First-principles data

When the point defect Ag(Ti) in Pb₂ZrTiO₆ (space group #160) (with the pure elements as reservoirs) is calculated with HSE06 (remark: a hybrid suits this metal reservoir poorly; not checked against measurements), the most stable charge with Fermi level in mid gap is -3 e, the formation energy with Fermi level at valence band top (charge 0) is 12.57 eV, the formation energy with Fermi level at valence band top (charge -1) is 12.99 eV, the formation energy with Fermi level at valence band top (charge -2) is 14.07 eV and the formation energy with Fermi level at valence band top (charge -3) is 15.35 eV. When H₂ adsorbed on the (110) face of molybdenum with an existing adlayer of 2.3 EtCp/nm² (1.75 nm² cell) is calculated with optB88-vdW//rev-vdW-DF2 (remark: the same calculation in rev-vdW-DF2 missed its lab check on clean surfaces; an adsorbed state may be short-lived; it may split as it lands), the adsorption energy (negative if bound) is -0.10 eV. We ran transition-state theory on r2SCAN+rVV10 on a single Bi adatom at a B step (with a triangular microfacet) of Ir(111) (remark: this method missed its lab check on barriers; the program warned about an electronic state) and found that its rate per path of hopping on the terrace (25 °C) is 4.1e+07 s⁻¹, its rate per path of hopping on the terrace (100 °C) is 3.4e+08 s⁻¹, its rate per path of hopping on the terrace (250 °C) is 3.7e+09 s⁻¹ and its rate per path of hopping on the terrace (400 °C) is 1.4e+10 s⁻¹. We ran r²SCAN on the Ge(Al)-Nᵢ complex in AlN (charge 0, Cs symmetry, atom: the defect's N, with 1 N, 1 Ge and 3 Al as neighbours) and found that its single-atom (Einstein) wavenumber (stiffest axis, with all other atoms held) is 972 cm-1, its single-atom (Einstein) wavenumber (middle axis, with all other atoms held) is 687 cm-1 and its single-atom (Einstein) wavenumber (softest axis, with all other atoms held) is 310 cm-1. When the reaction Zn(C2H5)2(g) → ZnC2H5* + C2H5* (dissociative adsorption; ZnC2H5 goes to the In rest atom and C2H5 to the In adatom) at an adatom and the nearest rest atom (bare In and bare In) on clean (2×2)-reconstructed InN(0001) with indium adatoms (1.30 nm² cell) is calculated with r2SCAN+rVV10, the length of the new Zn-In bond in the product is 2.76 Å and the length of the new C-In bond in the product is 2.19 Å. We ran r²SCAN on interstitial H near the interface of HfO2 on Ge(001) (1.2 Å into the Ge from interface 2, the lower (001) face of Ge against HfO2, bonded to 1 O at charge +1, bonded to 1 O at charge -1, Fermi level at the VBM of Ge, against H2 molecules) (remark: one site in one model; its depth differs with its charge; not checked against measurements) and found that its formation energy (charge +1) is 0.03 eV. We ran PBEsol on HSE06 geometries on vanadium at an interstitial site in zinc-blende Si₀.₅Ge₀.₅ (an ordered alloy, charge 0, spin 1/2, about C3v symmetry, nucleus: Si with 4 Ge at 2.38 to 2.42 Å and 1 V at 2.53 Å, 2.53 Å from the atom with the most spin) (remark: the ground state is unsure) and found that its net spin on the atom (in its Voronoi cell) is 0.025 electrons. When a 6-layer stack of WS2 in AbA BcB CaC BcB CaC BcB stacking (sites lettered from the bottom, anions in capitals) is calculated with HSE06-D3(BJ) on r2SCAN+rVV10 geometries (remark: not checked against measurements), the electrostatic potential step (vacuum above minus below) is -49.3 mV and the out-of-plane 2D polarization (positive upward) is -0.437 pC/m. When MoO₃ etching in water (cluster MoO₂(OH)-OMoO₂OH, Mo-O bond broken by 2 HF) (3 further explicit waters, etchant at 1 mol/L, its parts already together, a path on which the metal first binds the new group) is calculated with r2SCAN-D4/SMD//B3LYP-D4 (remark: this method missed its lab check; includes the metal's uptake of water; the metal may hold too few waters; forms with a further bridge, which can be much lower, were left out), the Gibbs energy of the product complex relative to the separated reactants (25 °C) is -16.6 kJ/mol. We ran HSE06 on interstitial H near the amorphous SiO₂/β-Ga₂O₃(010) interface (0.0 Å into the β-Ga2O3 from interface 2, bonded to 1 O at charge +1, bonded to 1 Ga at charge -1) (remark: one site in one model; one charge is only metastable; this method missed its lab check) and found that its transition level above valence band of β-Ga2O3 (+1/-1) is 4.36 eV, its transition level below conduction band of β-Ga2O3 (+1/-1) is -0.17 eV, its transition level above valence band of amorphous SiO2 (+1/-1) is 4.09 eV and its transition level below conduction band of amorphous SiO2 (+1/-1) is 3.38 eV. We ran r2SCAN on HSE06 geometries on the Si(C)-Ti(Si) complex in 4H-SiC (4H polytype, charge +1, spin 1/2, on the quasi-cubic site of C and the quasi-cubic site of Si, about C3v symmetry, nucleus: Si with 3 Si at 2.19 to 2.20 Å and 1 Ti at 2.49 Å, part of the defect and with the most spin) (remark: the isotropic part lacks core polarization) and found that its isotropic ²⁹Si hyperfine coupling a is -135 MHz and its axial ²⁹Si hyperfine coupling b (A∥ = a + 2b) is -50.4 MHz. We ran r2SCAN with a full core hole on an O atom (of a hydroxyl; neighbours Ga at 1.89 Å (which has 4 O), Zn at 1.96 Å (4 O); H at 0.988 Å; 0.99 Å from the defect) at interstitial H (charge +1; as a hydroxyl; nearest metals Ga at 2.3 Å, Zn at 2.6 Å, Ga at 2.7 Å, Zn at 2.9 Å and Zn at 3.1 Å) in amorphous Ga-Zn-O with Ga:Zn = 1:5 (remark: such values missed their lab check; a learned potential made the glass) and found that its shift of the onset of the O K-edge absorption (relative to the same atom without the defect) is 1.80 eV and its shift of the centroid of the O K-edge absorption (relative to the same atom without the defect) is 0.69 eV. When vacancy-assisted cobalt migration in AuAl₂ (space group #225) (on Al's site, paired with a vacancy of Al) is calculated with optB86b-vdW on r2SCAN geometries (remark: the same calculation in r2SCAN missed its lab check), the activation energy of diffusion at a fixed vacancy concentration is 0.69 eV. When Cl_ad on the Al-terminated Al₃Ta(110) slab already carrying 2.9 I adatoms per nm² (1.4 nm² cell) is calculated with rev-vdW-DF2, the net Bader charge on the adsorbate is -0.87 e, the work function change on adsorption is 0.09 eV and the highest harmonic wavenumber of the adsorbate is 230 cm-1. We ran r2SCAN+rVV10 on cation-deficient wurtzite AlN with 2.08% of cation sites vacant to compensate Zr on 6.25% of cation sites ((0001) film at -1% biaxial strain, one quasi-random Al44Zr3N48 cell, lowest unconstrained path found for polarization reversal in 48 formula units) and found that its volume per cation site (at the transition state) is 21.40 Å³, its c/a ratio (at the transition state) is 1.631 and its computed band gap (at the transition state) is 2.71 eV. We ran harmonic transition-state theory on rev-vdW-DF2 on the reaction AlH2Cl* → AlHCl* + H* on Al/Cu-terminated η2-CuAl(001) (axes b < c < a) (remark: this method missed its lab check on barriers) and found that its log10 of the forward rate constant in s⁻¹ (200 °C) is 6.1, its log10 of the forward rate constant in s⁻¹ (300 °C) is 7.3, its log10 of the forward rate constant in s⁻¹ (400 °C) is 8.2, its log10 of the backward rate constant in s⁻¹ (300 °C, per site at unit coverages) is 8.2 and its log10 of the reaction probability per collision from the gas (300 °C) is 0.0. When S on Si's site near the interface of SiO2 on Si0.75Ge0.25(001) strained to Si (3.9 Å into the Si0.75Ge0.25 from interface 1) is calculated with r²SCAN (remark: one site in one model; one charge is only metastable; the same calculation in HSE06 missed its lab check), the transition level above valence band of Si0.75Ge0.25 (+2/+1) is -0.30 eV. When a Si dangling bond (backed by two C and one O) near the interface of SiO2 on 3C-SiC(001) (0.8 Å into the 3C-SiC from interface 1, total charge 0, reaction: Si• + H2O → Si-OH + H) is calculated with LC-ωPBE (remark: one path at one site in one model; the bonds that change differ from those named; a higher saddle may be missing; the products have a lower arrangement; not checked against measurements), the reverse barrier is 1.01 eV. When a shorted capacitor of wurtzite GaN (0001) between V(110) electrodes (8 cation planes thick, bcc V strained to fit the film, single domain) is calculated with r2SCAN+rVV10 (remark: not checked against measurements; an interface reacted), the out-of-plane strain in the film's middle (relative to the bulk at the same in-plane lattice) is 0.1 %. We ran LDA on ZnO in the flat-layer P6_3/mmc-type hexagonal structure (planarity imposed), cation sites 12.5% occupied by In and 6.25% vacant for charge neutrality (stress-free, one quasi-random Zn39In6O48 cell) (remark: not checked against measurements) and found that its lattice constant a is 3.403 Å and its lattice constant c is 4.482 Å. We ran HSE06 on r2SCAN geometries on an In atom (bonded to 5 O; to 6 O without the defect; 3.79 Å from the defect) at an O vacancy (charge 0; the missing O was bonded to 2 In and 2 Zn; nearest metals In at 1.5 Å, In at 2.0 Å, Zn at 2.5 Å, Zn at 2.9 Å and Zn at 3.0 Å) in amorphous In-Zn oxide (In:Zn = 1:3) (remark: such values missed their lab check, which had only other elements; a learned potential made the glass; includes a lasting rearrangement of the glass) and found that its quadrupole coupling C_Q of ¹¹⁵In is 295 MHz. When Cl at an interstitial site in amorphous InGaZnO₄ formed by cooling at 3 K/ps (mean over sites, Fermi level at the conduction band minimum, against ½Cl2) is calculated with HISS (remark: a learned potential made the glass; not checked against measurements), the formation energy (charge -1) is -1.18 eV. We ran HSE06 on the point defect Sr(Al) in ordered In₀.₇₅Al₀.₂₅As (space group #215) (an ordered alloy, with the pure elements as reservoirs) (remark: not checked against measurements) and found that its formation energy with Fermi level in mid gap is 0.94 eV, its most stable charge with Fermi level in mid gap is -1 e, its formation energy with Fermi level at valence band top (charge 0) is 1.17 eV and its formation energy with Fermi level at valence band top (charge -1) is 1.46 eV. When aqueous Si-N bond rupture in the Si(OSiH₃)(NH₂)₂-NHSiH₃ cluster model of Si oxynitride with H₂PO₄⁻ as the etching species (3 further explicit waters, etchant at 1 mol/L, associative path) is calculated with r2SCAN-D4/SMD//B3LYP-D4 (remark: this method missed its lab check), the Gibbs energy of the reactant complex relative to the separated reactants (25 °C) is 7.4 kJ/mol, the Gibbs energy of the first transition state relative to the separated reactants (Si-O forms, 25 °C) is 24.6 kJ/mol, the Gibbs energy of the first intermediate relative to the separated reactants (adduct, 25 °C) is -27.7 kJ/mol, the Gibbs energy of the second transition state relative to the separated reactants (H transfer, 25 °C) is -8.1 kJ/mol, the Gibbs energy of the second intermediate relative to the separated reactants (adduct, 25 °C) is -13.7 kJ/mol and the Gibbs energy of the third transition state relative to the separated reactants (Si-N breaks, 25 °C) is 3.4 kJ/mol. When C on O's site next to interstitial H in β-Ga2O3 (space group C2/m) (on the O site with 3 Ga neighbours at a mean 1.91 Å, net spin 1 μB at charge +2 and 0 μB at charge +1, in a metastable form at charge +1) is calculated with HISS (remark: it has rearranged away from the named sites; one charge is never the lowest (negative U); such values missed their lab check), the relaxation energy (charge +2, from the geometry of charge +1) is 1.71 eV, the Huang Rhys factor (charge +2, from the geometry of charge +1) is 41, the effective phonon energy (charge +2, along the +2/+1 configuration coordinate) is 38 meV, the relaxation energy (charge +1, from the geometry of charge +2) is 2.21 eV, the Huang Rhys factor (charge +1, from the geometry of charge +2) is 45 and the effective phonon energy (charge +1, along the +2/+1 configuration coordinate) is 46 meV. We ran HSE06 on r2SCAN geometries on an O atom (bonded to 2 In, 1 Ga and 1 Zn; 3.23 Å from the defect) at an O vacancy with one H 2.9 Å away (charge -1; as H on metal; the missing O was bonded to 2 In, 1 Ga and 1 Zn; the metals nearest to the vacant site are Ga at 1.4 Å, In at 2.0 Å, In at 2.2 Å, Zn at 2.4 Å and Ga at 3.2 Å) in amorphous multicomponent oxide with In, Ga and Zn cations in a mole ratio of 3:1:1 (remark: such values missed their lab check; a learned potential made the glass; the structure isn't a minimum in HSE06; it may ionize in a larger cell; metals trap two of the electrons, and in HSE06 such forms are almost never as stable as charge +1) and found that its quadrupole coupling C_Q of ¹⁷O is 3.42 MHz. When a shorted capacitor of polar (Pca21) HfO2 (111) between Ru(0001) electrodes (6 cation planes thick, hcp Ru strained to fit the film, abrupt single-domain model, polarization counted from cubic fluorite, with 1/2 N added for each outermost cation at its top interface, polarized away from the top interface) is calculated with PBEsol with a finer k-mesh on r2SCAN+rVV10 geometries (remark: the same calculation in HSE06 missed its lab check), the electron barrier (interface that the polarization points away from) is 2.17 eV, the electron barrier (interface that the polarization points toward) is 2.01 eV, the hole barrier (interface that the polarization points away from) is 2.18 eV and the hole barrier (interface that the polarization points toward) is 2.35 eV. We ran HSE06 on the N(O)-S(O) complex in α-quartz SiO₂ (in its lowest form at each charge) (remark: the supercell may bias an open shell's anisotropy; its two charges lie on unlike sites or axes; not checked against measurements) and found that its transition level above the valence band top at a hydrostatic volume change of -1.5% (+1/0) is 3.050 eV, its transition level above the valence band top at a hydrostatic volume change of +1.5% (+1/0) is 2.849 eV, its transition level above the valence band top at -2% biaxial strain in the (001) plane (+1/0) is 3.296 eV, its transition level above the valence band top at +2% biaxial strain in the (001) plane (+1/0) is 2.546 eV, its transition level above the valence band top at -1% strain under uniaxial stress along [100] in the most favourable orientation (+1/0) is 3.061 eV and its transition level above the valence band top at +1% strain under uniaxial stress along [100] in the most favourable orientation (+1/0) is 2.883 eV. We ran r2SCAN on HSE06 geometries on interstitial Ag in beta-Si3N4 (space group P63/m) (charge -2, spin 1/2, about Cs symmetry, nucleus: N with 3 Si at 1.73 to 1.77 Å, 3.38 Å from the atom with the most spin, mean of 2 alike) (remark: this charge is never the stable one) and found that its quadrupole coupling eQVzz/h of ¹⁴N is -2.28 MHz and its net spin on the atom (in its Voronoi cell) is 0.026 electrons. When a Si atom (bonded to 4 Si at 2.36 to 2.63 Å; 2.1 Å from the defect's centre; 3.4 Å into the Si from the interface) at a Si vacancy (charge -1; spin moment 1 μB; 2.1 Å into the Si from the interface) in a stack of SiO₂/Si(001) at 1.5% biaxial tensile strain is calculated with PBEsol ΔSCF on HSE06 geometries (remark: atoms' shifts narrowly missed their lab check; one small model of the interface; atoms move off their sites; the frozen core made Si's shifts 12% too large in test molecules), the initial-state part of the Si 2p shift (relative to the mean line inside the Si without the defect) is -0.69 eV and the final-state (screening) part of the Si 2p shift (relative to the mean line inside the Si without the defect) is -0.05 eV. We ran rev-vdW-DF2 on an ordered monolayer of the amine C10H6F17N (R-NH2 → RNH2*, R = 1H,1H,2H,2H-perfluorodecyl) on pristine (100) face of MgO (remark: not checked against measurements; a small difference, which magnifies errors) and found that its reaction energy per added molecule (on going from 2.84 to 3.25 per nm², negative if favourable) is -0.4 eV and its reaction energy per added molecule (on going from 3.25 to 3.79 per nm², negative if favourable) is -1.2 eV. We ran optB86b-vdW on r2SCAN geometries on Ca on Ti's site in TiSi2 (space group Cmcm) (rich limits set by the pure elements or spontaneous vacancies, ignoring other compounds) (remark: not checked against measurements) and found that its solution energy (Ti-rich, Ca from bulk Ca) is 2.14 eV and its solution energy (Si-rich, Ca from bulk Ca) is 0.45 eV.